Simulation summary

hybrid DFT (HSE06) predicts that a (100)-oriented PdEuKO3 surface [C2/m, #12] (18.9 Å thick) has a net magnetic moment of 1.00 μB/atom.